1. gas-phase reaction Rh(EtCp)(chd) + NH3 → Rh(NH2)(chd) + EtCpH, chd: 1,3-cyclohexadiene: ωB97M-V//PBE0-D3(BJ) (remark: not checked against measurements) reaction enthalpy at 298 K 208.7 kJ mol⁻¹, reaction free energy at 298 K and 1 bar 194 kJ mol⁻¹, reaction free energy at 500 K and 1 bar 183 kJ mol⁻¹, reaction free energy at 700 K and 1 bar 172 kJ mol⁻¹
2. ion-pair process e⁻ + SiCl<sub>2</sub>(NH<sub>3</sub>) → [SiCl<sub>2</sub>]⁻ + [NH<sub>3</sub>]⁺ + e⁻ (gas phase): CCSD(T)//ωB97X-D3(BJ) (remark: not checked against measurements) 0 K thermochemical threshold energy 9.81 eV
3. OH/H-terminated Si(100)-(2×1) (one of each per dimer, all OH on the same side of the dimer row), C atom (in a molecule with no bond to the surface; bonded to 3 H and O) of intact adsorbed MeOH, adsorbate coverage of 0.85 per nm²: HSE06 ΔSCF on r2SCAN+rVV10 geometries BE(C 1s) relative to E<sub>vac</sub> of the surface prior to adsorption (single-line experimental calibration) 290.89 eV
4. interstitial O<sub>2</sub> molecule in 5:1:3 amorphous In-Ga-Zn oxide (ratio In:Ga:Zn), at the edge of a void, where it stays an S = 1 O<sub>2</sub> molecule at net charge 0, neither O attached to a metal atom: DD-PBE0 (remark: a learned potential made the glass; not checked against measurements, and a related check on crystals missed; one site in one model; includes a lasting rearrangement of the glass) correlation energy U 0.53 eV
5. hydroxylated β-Ga<sub>2</sub>O<sub>3</sub>(010) with 5.8 terminal and 5.8 bridging OH/nm², reaction O-H* + MgCp2 → O-Mg(C5H5)* + CpH (first ligand exchange), in-plane supercell area 1.37 nm²: rev-vdW-DF2//r2SCAN+rVV10 (remark: not checked against measurements) E<sub>ads</sub> before reaction (negative = bound) -1.42 eV, reaction energy after desorption of the gaseous product, relative to the separated reactants -1.24 eV, reaction energy at the most stable site found, from separated reactants to separated products -1.80 eV, energy of reaction from isolated reactants to adsorbed products, before any product desorbs -1.84 eV, energy of desorption of the gaseous product 0.59 eV
6. one germanium atom incorporated on the silicon sublattice of CoSi at 0.6 Å below the Co/Si-terminated (100) face: r2SCAN+rVV10 on rescaled rev-vdW-DF2 geometries (remark: the same calculation in rev-vdW-DF2 missed its lab check on pure metals; the slab may have a lower magnetic state; the clean slab may be magnetic) substitutional energy of Ge at the Si site (μ_Ge and μ_Si from the pure solids) 0.60 eV
7. gas-phase dissociative ionization e⁻ + WF5(NEtMe) → WF4(NEtMe) + F⁺ + 2 e⁻: ωB97M-V//ωB97X-D3(BJ) (remark: not checked against measurements) 0 K thermochemical threshold energy 21.79 eV
8. CH<sub>3</sub>CH(ads) → CH<sub>3</sub>(ads) + CH(ads) on Ru(10-11): harmonic transition-state theory on optB88-vdW//rev-vdW-DF2 (remark: the same calculation in rev-vdW-DF2 missed its lab check on barriers) log10 k<sub>f</sub>(200 °C) in s⁻¹ 3.2, log10 k<sub>f</sub>(300 °C) in s⁻¹ 5.0, log10 k<sub>f</sub>(400 °C) in s⁻¹ 6.2, log10 of the reverse rate coefficient in s⁻¹ per surface site at 300 °C, for unit coverages of the reacting species -2.7
9. bare Cu(111) surface, surface Cu atom (bonded to 9 Cu, and to Si of the adsorbate; level with the adsorbate-free surface's top heavy atom; Cu-Cu 2.49 to 2.58 Å, Cu-adsorbate Si 2.83 Å) beside reacted SiHCl3 (split into Cl2HSi (on Cu) and Cl (on Cu)), adsorbate coverage of 1.14 per nm²: r2SCAN ΔSCF on r2SCAN+rVV10 geometries (remark: its lab check passed, but had no case like this; other products may be lower) binding energy E<sub>b</sub> of the copper 2p3/2 level with respect to the Fermi energy after calibration to one experimental line 932.61 eV, binding energy offset of the copper 2p3/2 photoemission peak from the substrate's own peak -0.19 eV, Cu 2p3/2 CLS in the initial-state approximation, relative to the substrate peak -0.33 eV, Cu 2p3/2 XPS shift due to final-state effects, measured from the substrate's own peak 0.14 eV
10. amorphous 4:2:3 indium-gallium-zinc oxide, Ga atom (bonded to 5 O; 2.90 Å from the defect) at interstitial H (charge +1; as a hydroxyl; nearest metals Zn at 2.3 Å, Zn at 2.4 Å, In at 2.7 Å, In at 2.8 Å and Ga at 2.9 Å): r2SCAN (remark: not checked against measurements; a learned potential made the glass; the structure isn't a minimum in HSE06; includes a lasting rearrangement of the glass; without the cell's charged background, about 0.2 eV higher per unit of positive charge; with the core hole its sign may differ) initial-state contribution to the Ga 1s binding energy shift from the average over Ga atoms in the defect-free film 0.44 eV, initial-state ΔBE(Ga 1s) vs. the same atom without the defect 0.17 eV
11. TiO<sub>2</sub> in its rutile form, (101) film strained 50% of the way to the lattice of RhO2, space group P21/c, the ideal rutile cell's axes, single domain at 0 K and fixed strain: LDA (remark: the same calculation in r2SCAN+rVV10 missed its lab check; functionals disagree over twofold along one direction; undoped rutile TiO2 comes out much too soft) Tr(ε<sub>static</sub>)/3 202, out-of-plane static dielectric constant 265, a-axis static dielectric constant 188, static ε<sub>r</sub> along b 152, static permittivity ε<sub>c</sub> 266
12. Ir in place of one Si atom 6.1 Å below the Si-terminated CoSi2(111) surface: RPBE on rescaled rev-vdW-DF2 geometries (remark: the same calculation in rev-vdW-DF2 missed its lab check on pure metals; the thin clean slab is slightly more stable with its upper planes slid) substitutional energy of Ir at the Si site (μ_Ir and μ_Si from the pure solids) 0.28 eV
13. monoclinic HfO<sub>2</sub>, substitutional P on the Hf site (PHf), charge -1, atom: O with 1 P at 1.65 Å and 2 Hf at 2.12 to 2.24 Å, 1.6 Å from the defect: r2SCAN QTAIM atomic charge of O in the ground state -1.46 e, change in O Bader charge relative to the perfect crystal -0.17 e
14. bare Rh(111), C atom (bonded to O and 2 C, and to Rh of the surface; C-O 1.40 Å, C-C 1.44 to 1.50 Å, C-surface Rh 2.12 Å) of intact adsorbed acetylacetone (enol), coverage 1.01 per nm²: PBEsol ΔSCF on r2SCAN+rVV10 geometries (remark: not checked against measurements) core-level C 1s binding-energy shift (relative to C bonded to O and 2 C in gaseous Hacac, 1.31, 1.38 and 1.49 Å from its heavy neighbours, after adding the adsorbate-free surface's work function) -1.77 eV
15. amorphous InGaZnO<sub>4</sub>, O atom (bonded to 2 In and 2 Ga at 1.87 to 2.45 Å), quenched sample no. 4, free of defects: r2SCAN with semicore states (remark: such values missed their lab check; a learned potential made the glass; the sign means little, as η is near 1) nuclear quadrupole coupling constant C_Q of ¹⁷O 2.37 MHz
16. one Cu atom on a free-standing octahedral (1T) ZrS<sub>2</sub> monolayer missing one S atom from the upper face and a nearest S atom from the lower face, at the saddle point for penetration through the sheet: r2SCAN+rVV10 perpendicular distance from the mid-plane of the sheet 0.44 Å, q<sub>Bader</sub>(Cu) -0.42 e, Cu magnetic moment (Hirshfeld) 0.01 Bohr magnetons, total magnetization 1 Bohr magnetons, shortest Cu–Zr distance d<sub>min</sub> 2.55 Å, sheet distortion energy (E<sub>dist</sub>) 0.13 eV
17. hydroxylated α-quartz SiO<sub>2</sub>(0001) (9.7 geminal silanols/nm²), ordered monolayer of the silanetriol C12H25F3O3Si (O-H* + R-Si(OH)3 → O-Si(OH)2R* + H2O, R = 12,12,12-trifluorododecyl), Γ = 4.87 molecules nm⁻², 1/cell: rev-vdW-DF2 (remark: not checked against measurements; the silanes aren't cross-linked; includes a rearrangement of the surface) per-molecule reaction energy ΔE<sub>r</sub> (from the uncoated surface and gaseous reactant, ΔE<sub>r</sub> < 0 favorable) -1.34 eV, area-normalised energy of reaction between the uncoated substrate and the vapour (negative when exothermic) -6.5 eV/nm²
18. reaction Ir(C2H4)2Cp(g) + 9 (CH3)2NNH2(g) → Ir(s) + 9 CH3NCH2(g) + 9 HCN(g) + 31/2 H2(g): r2SCAN+rVV10//rev-vdW-DF2 (remark: this method missed its lab check, putting depositions too far uphill) electronic energy change of the reaction, ΔE 17.99 eV, Gibbs free energy change at 200 °C for gaseous reactants and products each at 1 bar -2.64 eV, Gibbs free energy change at 300 °C for gaseous reactants and products each at 1 bar -6.02 eV, Gibbs free energy change at 400 °C for gaseous reactants and products each at 1 bar -9.45 eV
19. 3C-SiC (space group F-43m), vacancy of C next to a vacancy of Si, 3C polytype, charge +1, spin 3/2, about C3v symmetry, nucleus: C with 4 Si at 1.88 to 1.89 Å, 2.92 Å from the atom with the most spin, mean of 3 alike: PBEsol on HSE06 geometries (remark: a state with opposed spins is lower; not HSE06's ground state) isotropic ¹³C hyperfine coupling constant 5.12 MHz, dipolar part of the ¹³C hyperfine interaction, (A∥ − A<sub>iso</sub>)/2 1.73 MHz, Voronoi spin population of the atom 0.048 electrons
20. In-site W with added H close to the a-Al<sub>2</sub>O<sub>3</sub>/a-In<sub>3</sub>GaZn<sub>2</sub>O<sub>8</sub> interface, 0.3 angstroms inside the In<sub>3</sub>GaZn<sub>2</sub>O<sub>8</sub> (amorphous) from interface 1: r2SCAN (remark: one site in one model; not checked against measurements) H binding energy at fixed charge state q = +3 (free-atom reference, positive = bound) 1.52 eV, H binding energy at fixed charge state q = +2 (free-atom reference, positive = bound) 2.53 eV, energy required to remove the H atom to a free atom, with the Fermi level at the VBM of amorphous In<sub>3</sub>GaZn<sub>2</sub>O<sub>8</sub> 3.32 eV, hydrogen binding energy (positive when bound, relative to the free atom) for a midgap Fermi level in amorphous In<sub>3</sub>GaZn<sub>2</sub>O<sub>8</sub> 2.73 eV, E<sub>b</sub>(H) at E<sub>F</sub> = E<sub>C</sub> of a-In<sub>3</sub>GaZn<sub>2</sub>O<sub>8</sub> (vs. free H atom, E<sub>b</sub> > 0 means bound) 2.14 eV
21. unsupported w-GaN(0001) film (P6_3mc, 3 cation layers), 2×2 slab, positive and negative faces covered with OH⁻ and H⁺, respectively, at 3 per 35 Å² each: r2SCAN+rVV10 (remark: not checked against measurements) ⟨d<sub>M</sub>–N⟩ for μ_3-N at the negative polar surface 1.88 Å, average Bader charge of 3-fold cation-coordinated nitrogen at the negatively polarized surface -1.60 e, average cation–NH bond length for 3-fold coordinated NH on the negative polar surface 1.96 Å, avg. Bader partial charge of NH (bound to 3 cations, negative polar surface) -1.10 e
22. bare W(110), reaction [CH3O3S]* + Hf(NMe2)4 → NMe2* + [CH3O3S]Hf(NMe2)3* (Hf(NMe2)4 = tetrakis(dimethylamido)hafnium) at a full inhibitor layer of methanesulfonic acid (bound by MeSO3H → CH3SO3* + ½ H2; 6.1 per nm²), less one molecule per cell,, 1.48 nm² cell: r2SCAN+rVV10 (remark: not checked against measurements) ΔE<sub>rxn</sub> (separated reactants → adsorbed products) 0.58 eV
23. amorphous SiO2 between Ru(0001) electrodes with 1.1 more O per nm², Si atom (bonded to 3 O at 1.63 to 1.67 Å and 1 Si at 2.49 Å; 1.3 Å from the defect's centre; 4.4 Å into the amorphous SiO2 from the electrode's outer plane) at an O vacancy (3.8 Å into the amorphous SiO2 from the electrode's outer plane) in a stack: r2SCAN ΔSCF (remark: atoms' shifts narrowly missed their lab check; one small model of the interface; the oxide's binding energies are probably too high) binding energy of the silicon 2p core level from the Fermi energy, calibrated using one experimental line 102.60 eV
24. amorphous In<sub>2</sub>O<sub>3</sub>, In atom (neighbours O at 2.12, 2.14, 2.18, 2.21, 2.22 and 2.29 Å; nearest metal In at 3.00 Å; 4.63 Å from the defect) at an O vacancy holding one H (charge 0; as H on metal; the missing O was bonded to 3 In; nearest metals In at 1.6 Å, In at 2.1 Å, In at 2.4 Å, In at 3.1 Å and In at 3.8 Å): HSE06 on r2SCAN geometries (remark: not checked against measurements; a learned potential made the glass; this method's Ga and In couplings were 30 to 70% too small in two measured radicals; the isotropic part lacks core polarization; this form is never the stable one in HSE06) isotropic part of the ¹¹⁵In hyperfine tensor 85.0 MHz, A<sub>min</sub>(¹¹⁵In) (hyperfine principal value of smallest magnitude) 80.0 MHz, principal hyperfine parameter A<sub>ii</sub> of ¹¹⁵In (second largest in magnitude) 81.0 MHz, ¹¹⁵In HFCC (largest-magnitude principal component) 95.0 MHz